Formula  Space group  System  Theory  Result  measured
cubic LiReC  #216  -  r2SCAN meta-GGA  mass density 11.50 g cm⁻³; signed distance to the hull of all other phases (positive above) 557 meV/atom; cohesion energy 5.10 eV per atom; N(E$_{F}$) 0.18 per eV per atom  -
orthorhombic ScHf$_{2}$Pt$_{3}$SnGeBi  #44  -  r2SCAN meta-GGA  mass density 12.13 g cm⁻³; signed distance to the hull of all other phases (positive above) 22 meV/atom; cohesion energy 5.85 eV per atom  -
Ca7Si16O39  R3  -  r2SCAN meta-GGA  mass density 2.32 g cm⁻³; signed distance to the hull of all other phases (positive above) 58 meV/atom; cohesion energy 6.33 eV per atom  -
Sr3UO6  P21/c  -  r2SCAN+U  mass density 6.13 g cm⁻³; signed distance to the hull of all other phases (positive above) 6 meV/atom  -
orthorhombic Sc$_{3}$B$_{4}$O  #44  -  r2SCAN meta-GGA  mass density 3.51 g cm⁻³; signed distance to the hull of all other phases (positive above) 264 meV/atom; cohesion energy 6.21 eV per atom; N(E$_{F}$) 0.23 per eV per atom  -
tetragonal LiBePS$_{4}$  #82  -  r2SCAN meta-GGA  mass density 2.17 g cm⁻³; signed distance to the hull of all other phases (positive above) 2 meV/atom; cohesion energy 3.78 eV per atom  -
hexagonal Ta$_{4}$CN$_{3}$  #187  -  r2SCAN meta-GGA  mass density 14.78 g cm⁻³; signed distance to the hull of all other phases (positive above) 100 meV/atom; cohesion energy 7.78 eV per atom; N(E$_{F}$) 0.44 per eV per atom  -
CoNi2Si6  Cmcm  -  DFT (PBEsol)  mass density 5.01 g cm⁻³; signed distance to the hull of all other phases (positive above) -13 meV/atom; N(E$_{F}$) 0.14 per eV per atom  -
orthorhombic Cd$_{3}$O$_{2}$Se  #62  without spin polarization  r2SCAN+rVV10  mass density 6.16 g cm⁻³; cohesion energy 3.08 eV per atom  -
hexagonal Mg$_{2}$W$_{3}$O$_{8}$  #186  -  r2SCAN meta-GGA  mass density 8.42 g cm⁻³; cohesion energy 6.28 eV per atom  -
stannite Cu2CdSnS4  I-42m  -  r2SCAN+rVV10  mass density 4.83 g cm⁻³; signed distance to the hull of all other phases (positive above) 7 meV/atom; cohesion energy 3.70 eV per atom  density = 4.77 g/cm³ (tetragonal, calculated from X-ray cell)
Co3P  Cmcm  -  r2SCAN meta-GGA  mass density 7.68 g cm⁻³; signed distance to the hull of all other phases (positive above) 108 meV/atom; cohesion energy 4.63 eV per atom; N(E$_{F}$) 0.44 per eV per atom  -
rhombohedral Hf$_{2}$Ta$_{4}$V$_{7}$  #166  -  r2SCAN meta-GGA  mass density 11.44 g cm⁻³; signed distance to the hull of all other phases (positive above) 98 meV/atom; cohesion energy 5.93 eV per atom; N(E$_{F}$) 1.31 per eV per atom  -
cubic Nb$_{3}$ON$_{3}$  #217  -  r2SCAN meta-GGA  mass density 6.91 g cm⁻³; signed distance to the hull of all other phases (positive above) 139 meV/atom; cohesion energy 6.69 eV per atom; N(E$_{F}$) 0.33 per eV per atom  -
tetragonal Li$_{4}$NiH$_{4}$  #86  -  r2SCAN meta-GGA  mass density 1.99 g cm⁻³; signed distance to the hull of all other phases (positive above) 92 meV/atom; cohesion energy 2.58 eV per atom  -
monoclinic Ba$_{9}$Mn$_{7}$O$_{20}$  #15  -  r2SCAN meta-GGA  mass density 5.95 g cm⁻³; signed distance to the hull of all other phases (positive above) 21 meV/atom; cohesion energy 5.32 eV per atom  -
tetragonal NiZnAl$_{4}$  #125  -  r2SCAN meta-GGA  mass density 4.40 g cm⁻³; signed distance to the hull of all other phases (positive above) 44 meV/atom; cohesion energy 3.65 eV per atom; N(E$_{F}$) 0.36 per eV per atom  -
hexagonal RbMo3Te3  P63/m, no. 176  -  r2SCAN meta-GGA  mass density 6.25 g cm⁻³; signed distance to the hull of all other phases (positive above) -77 meV/atom  -
LiIn2GaF6  Fm-3m  -  r2SCAN meta-GGA  mass density 5.08 g cm⁻³; signed distance to the hull of all other phases (positive above) 60 meV/atom; cohesion energy 3.92 eV per atom  -
rhombohedral PoTe$_{3}$O$_{12}$  #148  -  r2SCAN meta-GGA  mass density 6.77 g cm⁻³; signed distance to the hull of all other phases (positive above) 91 meV/atom; cohesion energy 3.51 eV per atom  -
tetragonal CaDyTe$_{2}$  #123  -  r2SCAN meta-GGA  mass density 6.30 g cm⁻³; signed distance to the hull of all other phases (positive above) 40 meV/atom; N(E$_{F}$) 0.33 per eV per atom  -
trigonal Fe$_{5}$AlS$_{8}$  #156  -  r2SCAN meta-GGA  mass density 3.37 g cm⁻³; signed distance to the hull of all other phases (positive above) 53 meV/atom; cohesion energy 4.24 eV per atom; N(E$_{F}$) 0.58 per eV per atom  -
tetragonal RbAgSe$_{2}$  #127  -  r2SCAN+rVV10  mass density 5.01 g cm⁻³; signed distance to the hull of all other phases (positive above) 85 meV/atom; cohesion energy 2.92 eV per atom  -
tetragonal MgAl$_{4}$SiP$_{6}$  #113  -  r2SCAN meta-GGA  mass density 2.33 g cm⁻³; signed distance to the hull of all other phases (positive above) 13 meV/atom; cohesion energy 4.09 eV per atom  -
tetragonal CsZnBiAs  #139  -  r2SCAN+rVV10  mass density 6.16 g cm⁻³; signed distance to the hull of all other phases (positive above) 61 meV/atom; cohesion energy 2.39 eV per atom; N(E$_{F}$) 0.65 per eV per atom  -
trigonal Ca$_{5}$Tm$_{10}$H$_{4}$O$_{10}$F$_{16}$  #164  -  DFT (PBEsol)  mass density 7.00 g cm⁻³; signed distance to the hull of all other phases (positive above) 42 meV/atom  -
In7As5S3  Cm  -  r2SCAN+rVV10  mass density 5.16 g cm⁻³; signed distance to the hull of all other phases (positive above) 35 meV/atom; cohesion energy 3.33 eV per atom  -
hexagonal Mg$_{3}$B$_{17}$N$_{14}$  #187  -  r2SCAN meta-GGA  mass density 2.11 g cm⁻³; signed distance to the hull of all other phases (positive above) 66 meV/atom; cohesion energy 6.31 eV per atom; N(E$_{F}$) 0.05 per eV per atom  -
monoclinic Pt$_{4}$HfS$_{6}$  #12  -  r2SCAN+D4  mass density 7.61 g cm⁻³; signed distance to the hull of all other phases (positive above) 219 meV/atom  -
Zr4Pt2N  Fd-3m  -  r2SCAN meta-GGA  mass density 10.43 g cm⁻³; cohesion energy 6.87 eV per atom; N(E$_{F}$) 0.196 per eV per atom  -
rhombohedral CaHf$_{5}$TiTaCo$_{7}$Sb$_{7}$As  #160  -  DFT (PBEsol)  mass density 9.82 g cm⁻³  -
cubic Zr$_{3}$S$_{4}$  #214  -  r2SCAN meta-GGA  mass density 4.84 g cm⁻³; cohesion energy 5.90 eV per atom; N(E$_{F}$) 0.37 per eV per atom  -